DFT results

CHCHCHCH(CH)O(ads) → CHCHCHCH(C)O(ads) + H(ads) on the Mo(111) surface by harmonic transition-state theory on RPBE//rev-vdW-DF2 => log₁₀ of the forward rate constant k_f (s⁻¹) at 200 °C 11.3, log₁₀ of the forward rate constant k_f (s⁻¹) at 300 °C 11.6, log₁₀ of the forward rate constant k_f (s⁻¹) at 400 °C 11.9, log10(k_rev/s⁻¹) at 300 °C, per site at unit coverages 4.8
the reaction C2H2* + O* → CHC* + OH* on Ru(10-11) by harmonic transition-state theory on RPBE//rev-vdW-DF2 => common logarithm of the rate constant of the forward reaction in s⁻¹ per site, at 200 °C and unit coverages -0.3, common logarithm of the rate constant of the forward reaction in s⁻¹ per site, at 300 °C and unit coverages 2.1, common logarithm of the rate constant of the forward reaction in s⁻¹ per site, at 400 °C and unit coverages 3.7, log10(k_rev/s⁻¹) at 300 °C, per site at unit coverages 5.1